Computed values

Task: estimate the HSE06 hybrid DFT result for Bi_{Zn} in tetragonal Zn2SnO4 (P4122, No. 91) (on the 4c site with 4 O neighbours at a mean 1.99 Å) (remark: not converged with the cell's size; spin-orbit coupling matters here, and is left out; a charge may not be stable; the carriers may be the host's own; the host's gap may be too narrow).
Answer: (3+/2+) CTL above the VBM 0.24 eV and (3+/2+) CTL below the CBM 3.09 eV

Task: estimate the DD-RSH-CAM result for B_{F} in trigonal YOF (remark: a charge may not be stable; the host's gap may be too wide).
Answer: (2+/+) CTL above the VBM 5.89 eV, (2+/+) CTL below the CBM 2.64 eV, (+/0) CTL above the VBM 6.08 eV and (+/0) CTL below the CBM 2.44 eV

Q: What does r2SCAN meta-GGA give for the (v_{O} + v_{O}) complex in m-HfO2 (in its lowest form at each charge) (remark: the pair may not be bound; its two charges lie on unlike sites or axes; not checked against measurements)?
A: The (4+/3+) CTL above the VBM is 2.35 eV, the pressure coefficient of the (+4/+3) transition level relative to the valence band maximum is -38 meV/GPa and the pressure coefficient of the (+4/+3) transition level relative to the conduction band, as depth below the CBM is 43 meV/GPa.

Q: What does r2SCAN meta-GGA give for an extra Al atom in hydrogenated amorphous silicon carbonitride (SiCN:H) with 39% H (mean over cells' lowest sites) (remark: not checked against measurements; the glass is a bond-switching model; inside a band)?
A: The (3+/+) CTL above the VBM is -0.29 eV.